DFT results

With B3LYP-D4/C-PCM, we obtain for the first intermediate in the aqueous cleavage of the Al-O bond of Al(OH)2(H2O)-OSi(OH)3 (a cluster model of a silicate of Al) by two HF (3 further explicit waters, etchant at 1 mol/L, its parts already together, a path on which the metal first binds the new group; at this point: with the bond whole and a new group other than water on the metal) an angle θ between the newly formed bond and the bond to the leaving group (LG) of 175 deg.
Calculations on the 2nd intermediate of Ti-O scission in TiO2 wet etching (etchant HCl, water solvent, cluster model TiF3-OTi(OH)3) (3 further explicit waters, etchant at 1 mol/L, its parts already together, a path on which the metal first binds the new group; at this point: with the bond whole and a new group other than water on the metal) with B3LYP-D4/C-PCM (remark: a structure keeps a stray imaginary mode) yield an angle θ between the newly formed bond and the bond to the leaving group (LG) of 169 deg.